Calculated properties

When an O atom (bonded to 1 In and 2 Zn; 1.63 Å from the defect) at interstitial H (charge -1; as a hydroxyl; nearest metals In at 2.4 Å, Zn at 2.5 Å, Ga at 2.6 Å, Zn at 2.9 Å and In at 3.0 Å) in InGaZnO$_4$ (amorphous) is calculated with r2SCAN (remark: not checked against measurements; a learned potential made the glass; the structure isn't a minimum in HSE06; it may ionize in a larger cell; metals trap two of the electrons, and in HSE06 such forms are almost never as stable as charge +1; without the cell's charged background, about 0.2 eV higher per unit of positive charge; with the core hole its sign may differ), the initial-state O 1s binding-energy shift (relative to its element's mean in the defect-free film) is -0.41 eV and the initial-state O 1s binding-energy shift (relative to the same atom without the defect) is 0.31 eV.